{"formula": "Ba3CdTe5", "sg": "P63/m", "xc": "r²SCAN+rVV10", "ΔE_f [eV atom⁻¹]": -1.48}
{"formula": "In2Si2O7", "sg": "P21/c, No. 14", "xc": "r²SCANh", "ΔE_f [eV atom⁻¹]": -2.53}
{"formula": "Ti3GeN", "sg": "Cmcm", "xc": "DFT-r2SCAN", "ΔE_f [eV atom⁻¹]": -1.26}
{"formula": "NbKSe2", "sg": "P-6m2, No. 187", "xc": "r²SCAN+rVV10", "ΔE_f [eV atom⁻¹]": -1.19}
{"formula": "MoNF", "sg": "P63mc, No. 186", "xc": "r²SCAN+D4", "ΔE_f [eV atom⁻¹]": -1.00}
{"formula": "Li3MgGe3O8", "sg": "R-3m", "xc": "DFT-r2SCAN", "ΔE_f [eV atom⁻¹]": -1.87}
{"formula": "GaLiGe2Si5As2", "sg": "P3m1, No. 156", "xc": "r²SCAN+rVV10", "ΔE_f [eV atom⁻¹]": -0.09}
{"formula": "Sn2Sr6NF", "sg": "Fm-3m, No. 225", "xc": "DFT-r2SCAN", "ΔE_f [eV atom⁻¹]": -1.34}